Computed values

| Crystal | Symmetry | Method | Result |
|---|---|---|---|
| AgFeF5 | C2/m | HSE | largest atomic moment 4.07 μB; magnetisation 0.00 T; lead of parallel spins over the best other order -128 meV per magnetic atom |
| Cu₂W₂O₇ | C2/m | HSE | formation energy -1.67 eV/atom |
| ScGaHfO₅ | Cc | r²SCAN | formation energy -3.20 eV/atom |
| Ca₃LaGaSb₄ | C2/m | r²SCAN | magnetic moment 0.00 μB/atom |